formula; space group; system; method; result
WV₂MoO₁₀; P4̄, no. 81; uniaxially strained by +2% along [100], zero transverse strain; r2SCAN meta-GGA; "average nearest-neighbour interatomic distance 1.730 Å; shortest O–neighbor distance in the first coordination shell 1.613 Å; longest O–neighbour distance in the first coordination sphere 1.978 Å"
TiWO₅; Pmm2, no. 25; using the SnWO₅ cell parameters; DFT (PBE); "average nearest-neighbour interatomic distance 1.878 Å; ⟨d⟩ from the Ti site to its 6 NNs 2.070 Å"
MnFeCoSn; F4̄3m, no. 216; uniaxially strained by -2.25% along [110], zero transverse strain; DFT (PBEsol); "average nearest-neighbour interatomic distance 2.504 Å; shortest Mn–neighbor distance in the first coordination shell 2.499 Å; longest Mn–neighbour distance in the first coordination sphere 2.556 Å"
InAlAsBi; Pm, no. 6; using the InAlAsSb cell parameters; DFT (PBE); "average nearest-neighbour interatomic distance 2.592 Å; ⟨d⟩ from the Bi site to its 4 NNs 2.776 Å"
La₂YAlO₆; P3m1, no. 156; using the La₂YScO₆ cell parameters; DFT (PBEsol); "average nearest-neighbour interatomic distance 2.196 Å; ⟨d⟩ from the Al site to its 4 NNs 2.067 Å"
W₂SnS₆; P3m1, no. 156; sheared by +6.75% between the [11̄00] and [112̄0] axes; PBE+D3(BJ); "average nearest-neighbour interatomic distance 2.433 Å; shortest S–neighbor distance in the first coordination shell 2.409 Å; longest S–neighbour distance in the first coordination sphere 2.574 Å"
hexagonal close-packed Li; -; sheared by +5.4% between the [112̄0] and [11̄00] axes; DFT (PBE); "average nearest-neighbour interatomic distance 2.983 Å; shortest Li–neighbor distance in the first coordination shell 2.983 Å; longest Li–neighbour distance in the first coordination sphere 3.126 Å"
B₆N₃AsP₂; Cm, no. 8; biaxially strained by +3% in the (001) plane, cell otherwise fixed; DFT (PBEsol); "average nearest-neighbour interatomic distance 1.706 Å; shortest B–neighbor distance in the first coordination shell 1.580 Å; longest B–neighbour distance in the first coordination sphere 1.943 Å"